Calculations on Pb2BrF3 (space group C2/m) with DFT (r2SCAN) (remark: with a line 89% as strong at 280 cm⁻¹) yield a position of the strongest Raman peak between 120 and 400 cm⁻¹ of 147 cm-1. With r2SCAN+rVV10, we obtain for HgInCl4 (space group P-1) (window: 120 400) a position of the strongest Raman peak between 120 and 400 cm⁻¹ of 161 cm-1, a Raman scattering efficiency of the strongest peak in the 120–400 cm⁻¹ range of 294.4 10⁻⁹ per cm and steradian, a total Raman efficiency S_tot in the 120–400 cm⁻¹ window without LO lines of 1075.2 10⁻⁹ per cm and steradian, a contribution of the strongest Raman mode between 120 and 400 cm⁻¹ to the total peak area above 50 cm⁻¹ (without longitudinal optical modes) of 21 % and a highest Γ-point phonon frequency without LO–TO splitting of 311 cm-1.